DFT results

Q: What does r2SCAN+rVV10 give for Li adatom on free-standing graphene with a F-passivated six-atom pore (one ring missing), one F on each of the 6 rim atoms (remark: this method missed its lab check)?
A: The E_ads at the most favorable site, referenced to the isolated atom, positive for binding is 3.03 eV, the energy of the Li atom at its global minimum site, bulk Li as reference is -1.41 eV and the energy relative to an adatom on the pristine sheet at its deepest site is -1.64 eV.

Task: estimate the rev-vdW-DF2 on r2SCAN+rVV10 geometries result for one Re atom on free-standing graphene with a six-atom hole (one ring) whose 6 rim atoms are replaced by N (remark: the same calculation in r2SCAN+rVV10 missed its lab check; a second code binds it more weakly).
Answer: E_ads at the most favorable site, referenced to the isolated atom, positive for binding 4.52 eV

Q: What does HSE06+rVV10 on r2SCAN+rVV10 geometries give for one Pd atom on suspended single-layer 1H-MoS2 with a vacancy cluster of one Mo plus three nearest-neighbour S atoms, cut from the top face (remark: the same calculation in r2SCAN+rVV10 missed its lab check)?
A: The E_ads at the most favorable site, referenced to the isolated atom, positive for binding is 4.61 eV, the relative energy of the permeation transition state (reference: isolated atom) is -3.93 eV, the energy relative to an adatom on the pristine sheet at its deepest site is -2.46 eV and the energy at the top of the pass-through path measured from the adatom state on the pristine monolayer is -1.78 eV.

Q: What does r2SCAN give for the defect pair of copper and off-center sulfur, each replacing one aluminum atom, in Al (Fm-3m) (108-site supercell, pair separation 3.86 Å, lattice-site separation 3.99 Å, 2 common host neighbors, S coordinated by 3 Al) (remark: this method missed its lab check on indium's pairs in Cu and Ag; may include binding to the vacancy beside S; may not be converged with the k-mesh)?
A: The E_b (positive if bound) is -0.001 eV.

Q: What does PBEsol on rescaled r2SCAN geometries give for interstitial B paired with interstitial C in Cu (Fm-3m) (cell with 108 lattice sites, solute–solute distance 3.87 Å, 1 bridging host atom, B 6-fold and C 6-fold coordinated to Cu) (remark: not checked against measurements; the lone B has another site of nearly the same energy)?
A: The E_b (positive if bound) is 0.115 eV.

Q: What does HSE06+rVV10 on r2SCAN+rVV10 geometries give for one Fe atom on free-standing monolayer 1T-PtSe2 with one Se vacancy in the upper face (remark: the same calculation in r2SCAN+rVV10 missed its lab check)?
A: The E_ads at the most favorable site, referenced to the isolated atom, positive for binding is 3.98 eV and the energy relative to an adatom on the pristine sheet at its deepest site is -2.49 eV.

Q: What does rev-vdW-DF2 on r2SCAN+rVV10 geometries give for single Cu atom on freestanding monolayer h-BN with a tetravacancy (one N and its three nearest neighbours missing) (remark: the same calculation in r2SCAN+rVV10 missed its lab check)?
A: The E_ads at the most favorable site, referenced to the isolated atom, positive for binding is 4.33 eV and the energy relative to an adatom on the pristine sheet at its deepest site is -3.99 eV.

Task: estimate the rev-vdW-DF2 on r2SCAN+rVV10 geometries result for Ti single atom + 2 V_S (adjacent, both top layer) in free-standing 1H-MoS2 monolayer (remark: the same calculation in r2SCAN+rVV10 missed its lab check).
Answer: E_ads at the most favorable site, referenced to the isolated atom, positive for binding 5.69 eV, relative energy of the permeation transition state (reference: isolated atom) -2.64 eV, energy relative to an adatom on the pristine sheet at its deepest site -2.97 eV and energy at the top of the pass-through path measured from the adatom state on the pristine monolayer 0.08 eV

Task: estimate the RPBE on r2SCAN+rVV10 geometries result for one Bi adatom on free-standing monolayer 1H-MoS2 with one Mo replaced by Re (remark: the same calculation in r2SCAN+rVV10 missed its lab check).
Answer: E_ads at the most favorable site, referenced to the isolated atom, positive for binding -0.03 eV, relative energy of the permeation transition state (reference: isolated atom) 6.92 eV, energy relative to an adatom on the pristine sheet at its deepest site -0.02 eV and energy at the top of the pass-through path measured from the adatom state on the pristine monolayer 6.87 eV

Task: estimate the rev-vdW-DF2 on r2SCAN+rVV10 geometries result for one bismuth atom on an unsupported 1T-PtSe2 monolayer with two selenium vacancies, one on each side, at the closest possible distance (remark: the same calculation in r2SCAN+rVV10 missed its lab check; may not be converged).
Answer: E_ads at the most favorable site, referenced to the isolated atom, positive for binding 3.85 eV, relative energy of the permeation transition state (reference: isolated atom) -2.11 eV, energy relative to an adatom on the pristine sheet at its deepest site -2.76 eV and energy at the top of the pass-through path measured from the adatom state on the pristine monolayer -1.02 eV

Q: What does HSE06+rVV10 on r2SCAN+rVV10 geometries give for one Ir atom on free-standing monolayer h-BN with a single B vacancy, at 4% biaxial tension (remark: the same calculation in r2SCAN+rVV10 missed its lab check)?
A: The E_ads at the most favorable site, referenced to the isolated atom, positive for binding is 9.58 eV, the relative energy of the permeation transition state (reference: isolated atom) is -8.41 eV, the energy relative to an adatom on the pristine sheet at its deepest site is -8.29 eV and the energy at the top of the pass-through path measured from the adatom state on the pristine monolayer is -7.12 eV.

Q: What does RPBE on rev-vdW-DF2 geometries give for one Re atom on defect-free freestanding single-layer 1H-TaS2 (remark: the same calculation in r2SCAN+rVV10 missed its lab check; a second code binds it more weakly)?
A: The E_ads at the most favorable site, referenced to the isolated atom, positive for binding is 5.11 eV and the relative energy of the permeation transition state (reference: isolated atom) is -2.29 eV.

Task: estimate the r2SCAN+rVV10 result for one Na atom on suspended graphene with a hexa-vacancy comprising one hexagonal ring (remark: this method missed its lab check).
Answer: E_ads at the most favorable site, referenced to the isolated atom, positive for binding 3.13 eV, energy of the Na atom at its global minimum site, bulk Na as reference -2.00 eV and energy relative to an adatom on the pristine sheet at its deepest site -2.21 eV

Q: What does rev-vdW-DF2 on r2SCAN+rVV10 geometries give for one Pt atom on a freestanding ML h-BN membrane with a single N-site vacancy (V_N) (remark: the same calculation in r2SCAN+rVV10 missed its lab check)?
A: The E_ads at the most favorable site, referenced to the isolated atom, positive for binding is 7.13 eV, the relative energy of the permeation transition state (reference: isolated atom) is -3.11 eV, the energy relative to an adatom on the pristine sheet at its deepest site is -5.35 eV and the energy at the top of the pass-through path measured from the adatom state on the pristine monolayer is -1.33 eV.

Task: estimate the r2SCAN+rVV10 result for one Y atom on free-standing graphene with a trivacancy (remark: this method missed its lab check).
Answer: E_ads at the most favorable site, referenced to the isolated atom, positive for binding 7.34 eV, relative energy of the permeation transition state (reference: isolated atom) -6.66 eV, energy of the Y atom at its global minimum site, bulk Y as reference -3.00 eV, E_f of the penetration transition state (μ_Y = bulk Y) -2.32 eV, energy relative to an adatom on the pristine sheet at its deepest site -5.59 eV and energy at the top of the pass-through path measured from the adatom state on the pristine monolayer -4.91 eV

Q: What does r2SCAN+rVV10 on rev-vdW-DF2 geometries give for one Na atom on defect-free freestanding single-layer 1H-TaS2 (remark: this method missed its lab check; noisy, as this method makes the sheet falsely magnetic)?
A: The E_ads at the most favorable site, referenced to the isolated atom, positive for binding is 3.09 eV and the relative energy of the permeation transition state (reference: isolated atom) is 3.04 eV.